Calculated properties

Crystal & Space group & Case & Theory & Remark & Result \\
\hline
cubic Cu (copper) & Fm-3m & ruthenium impurity atom on the (111) facet, ruthenium coverage of one atom per 7.6 Å of step, on unreconstructed vicinal (332) with terraces of width 11.7 Å and close-packed B steps exposing triangular microfacets & RPBE on rescaled PBEsol geometries & not checked against measurements; relaxed with another moment than this method's & binding energy to the step (from its best terrace site to its best step site, positive if it gathers at steps) 0.28 eV; change in the step energy per length (on moving the Ru from the terrace to the step) -36 meV/Å; log10 of the ratio of its best step site's occupancy to its best terrace site's (dilute Boltzmann estimate at 25 °C) 4.7; log10 of the ratio of its best step site's occupancy to its best terrace site's (dilute Boltzmann estimate at 200 °C) 3.0; log10 of the ratio of its best step site's occupancy to its best terrace site's (dilute Boltzmann estimate at 400 °C) 2.1 \\
hexagonal Ru (ruthenium metal) & P63/mmc & atomic fluorine adsorbed on the (0001) surface, stepped (01-19), unreconstructed, step type: A (close-packed, square microfacet), step sequence: alternating A/B, avg. terrace width: 10.5 Å, F line density: 1 per 8.1 Å of step & r2SCAN+rVV10 on rescaled PBEsol geometries & not checked against measurements & binding energy to the step (from its best terrace site to its best step site, positive if it gathers at steps) 0.53 eV; change in the step energy per length (on moving the F from the terrace to the step) -65 meV/Å; log10 of the ratio of its best step site's occupancy to its best terrace site's (dilute Boltzmann estimate at 25 °C) 8.9; log10 of the ratio of its best step site's occupancy to its best terrace site's (dilute Boltzmann estimate at 200 °C) 5.6; log10 of the ratio of its best step site's occupancy to its best terrace site's (dilute Boltzmann estimate at 400 °C) 3.9 \\